Computed values

[PBEsol] Co-Pd compound Co4Pd [No. 164], (10-11) face, 8.8 Å film: surface formation energy = 2.41 J/m^2
[MGGAC] In2Al4P3As3 [No. 156], substitutional Sb impurity at the P site (SbP) (site 3 of 3), 1 in 12: calculated largest E_g near the Fermi energy = 1.787 eV, calculated occupied-unoccupied gap = 1.787 eV
[SCAN+rVV10] zirconium titanium tin selenide (Zr2TiSn2Se10) [No. 12], neutral Se-site vacancy (VSe) (next to 2 Ti and 1 Zr), 30-atom cell, from the pure elements (remark: doubtful: it includes the strain energy of another functional's geometry): energy of formation = 2.48 eV
[r²SCAN] Zr-Co-Ni compound Zr2CoNi [No. 11], (010) face, 6.0 Å film: ⟨d_NN⟩ = 2.540 angstrom, height difference between the highest and lowest nuclei in the film = 3.994 angstrom, minimum nearest-neighbour distance = 2.510 angstrom
[PET-OMAD-S (machine-learned potential)] ordered SrMo0.5W1.5S6 [No. 5]: highest Γ-point phonon frequency of the simulation cell = 425.1 1/cm, ΔH_mix relative to SrW2S6 (C2/m) and SrMo2S6 (C2/m) = -0.829 meV atom⁻¹
[OFR2] LuPd2Si2 [I4/mmm], neutral Pd vacancy, 25-atom cell, from the pure elements (remark: doubtful: it includes the strain energy of another functional's geometry): energy of formation = 1.84 eV
[HSE06] ordered Ba0.5Sr0.5Cl2 [No. 166], (11-20) face, 7.5 Å film: surface formation energy = 0.28 J/m^2
[LDA] ordered BaMgSi0.5Ge0.5 [No. 26]: ΔH_mix relative to BaMgSi (Pnma) and BaMgGe (Pnma) = 0.051 meV atom⁻¹
[HSE06] Ni-Fe compound NiFe [No. 141], (001) face, 12.4 Å film (remark: doubtful: it includes the strain energy of another functional's geometry): surface formation energy = 1.89 J/m^2
[r²SCAN] Hf2TiSe2Te4, neutral Te vacancy (next to 1 Hf and 2 Ti) in a sheet, 27-atom cell: N(E) within ~0.4 eV of E_F = 0.373 states/eV per atom
[MACE-MPA-0 (machine-learned potential)] Fe-Ru-Co-Ni compound Fe2Ru3Co4Ni [No. 6]: Debye temperature from elastic constants = 407.8 K
[AM05] W-Cu-Al compound WCu4Al3 [No. 123], (110) face, 9.7 Å film: work function φ = 4.28 eV
[HSE06] Zr-V-Ga compound Zr6VGa2, slab cut parallel to the (10-10) plane, about 13 Å thick (on the ordered crystal's own axes), with Al for the outermost Ga: N(E) within ~0.2 eV of E_F = 0.609 states/eV per atom, degree of spin polarisation around E_F = -11.61 %, largest atomic spin magnetic moment = 1.321 Bohr magnetons
[LDA] ordered Hf1.5Ti0.5BiP [No. 156], (11-20) face, 9.4 Å film: N(E) within ~0.2 eV of E_F = 0.483 states/eV per atom
[r²SCAN] Sc2SbBi [No. 194], substitutional Cd impurity at the Sc site (CdSc), 1 in 16: N(E) within ~0.4 eV of E_F = 0.212 states/eV per atom
[r²SCAN] Cu6BiSbSe8 [No. 38]: density = 6.024 g/cm³, ⟨d_NN⟩ = 2.425 angstrom, lattice constant a = 8.141 angstrom, cell parameter along the b axis = 8.054 angstrom, cell parameter along the c axis = 11.30 angstrom, Sb–neighbour distance averaged over the 4 closest atoms = 2.677 angstrom
[r²SCAN] RbMnCl3 [P4/mbm] (remark: not the ground state; doubtful): hole effective mass m_h* harmonically averaged over directions = 0.594 m_0
[PBEsol+DMFT] NiSO4 [Cmcm], neutral Ni-on-S antisite, 36-atom cell (remark: not the ground state): largest local d moment surviving at long times in the paramagnet = 1.837 Bohr magnetons, largest instantaneous d-shell magnetic moment = 1.889 Bohr magnetons
[GW (G₀W₀@r2SCAN)] BiPS [No. 1] (remark: doubtful: the cells may differ in a second way, such as a distortion that only some of them made, so their differences needn't come from the stated change): calculated band gap E_g = 0.91 eV
[r2SCAN+D4] ordered Ga0.75Al0.25P [No. 2], neutral P self-interstitial (P_i), 32-atom cell (remark: doubtful: the moment doesn't fit the electron count, so bands are partly filled on this k-mesh): net spin magnetization integrated over the cell = 0.874 Bohr magnetons, largest atomic spin magnetic moment = 0.230 Bohr magnetons
[HSE06] scandium ruthenium silicide (Sc4Ru3Si) [No. 123], (110) face, 11.4 Å film (remark: doubtful: it includes the strain energy of another functional's geometry): surface formation energy = 1.90 J/m^2
[HSE06] scandium iridium silicide (Sc4Ir2Si), slab cut parallel to the (0001) plane, about 15 Å thick (on the ordered crystal's own axes), with Ti for the outermost Sc (remark: doubtful): work function φ = 3.13 eV
[HSE06] BaCaCdAsBi [No. 36], (100) face, 4.6 Å film: ionization energy = 3.17 eV
[r²SCAN] FeCo3 [I4/mmm], (100) surface, 5.2 Å film: N(E) within ~0.2 eV of E_F = 0.710 states/eV per atom, degree of spin polarisation around E_F = -62.93 %, largest atomic spin magnetic moment = 3.185 Bohr magnetons